Calculations on rhombohedral BaZrB2O6 (#148) with r2SCAN yield a fixed-lattice dE_VBM/dT at 300 K of 1.27 meV/K, a VBM ZPR (fixed lattice) of 391 meV and an electron–phonon renormalisation of the valence band maximum at 300 K with fixed lattice parameters of 703 meV.
Calculations on cubic CdMg3Te4 (#215) with r2SCAN yield a temperature derivative of the conduction band minimum energy at 300 K without thermal expansion of -0.27 meV/K, a zero-point renormalization of the conduction band minimum at fixed lattice parameters of -32 meV and an electron–phonon renormalisation of the conduction band minimum at 300 K with fixed lattice parameters of -96 meV.
Calculations on triclinic ZrHfO4 (#2) with r2SCAN yield a temperature derivative of the conduction band minimum energy at 300 K without thermal expansion of -0.13 meV/K, a zero-point renormalization of the conduction band minimum at fixed lattice parameters of -216 meV and an electron–phonon renormalisation of the conduction band minimum at 300 K with fixed lattice parameters of -230 meV.
Calculations on Mg6GeO8 (Fm-3m) with r2SCAN yield a fixed-lattice dE_VBM/dT at 300 K of 0.34 meV/K, a VBM ZPR (fixed lattice) of 411 meV and an electron–phonon renormalisation of the valence band maximum at 300 K with fixed lattice parameters of 454 meV.
Calculations on trigonal WSeS (#164) with r2SCAN yield a fixed-lattice dE_VBM/dT at 300 K of 0.00 meV/K, a VBM ZPR (fixed lattice) of 2 meV and an electron–phonon renormalisation of the valence band maximum at 300 K with fixed lattice parameters of 1 meV.
Calculations on orthorhombic TiCa2O4 (#62) with r2SCAN yield a fixed-lattice dE_VBM/dT at 300 K of 0.36 meV/K, a VBM ZPR (fixed lattice) of 311 meV and an electron–phonon renormalisation of the valence band maximum at 300 K with fixed lattice parameters of 367 meV.
With r2SCAN, we obtain for orthorhombic HfGeTe4 (#36) a fixed-lattice dE_VBM/dT at 300 K of 0.08 meV/K, a VBM ZPR (fixed lattice) of 10 meV and an electron–phonon renormalisation of the valence band maximum at 300 K with fixed lattice parameters of 27 meV.
Calculations on trigonal CdMgSe2 (#156) with r2SCAN yield a fixed-lattice dE_VBM/dT at 300 K of 0.32 meV/K, a VBM ZPR (fixed lattice) of 53 meV and an electron–phonon renormalisation of the valence band maximum at 300 K with fixed lattice parameters of 127 meV.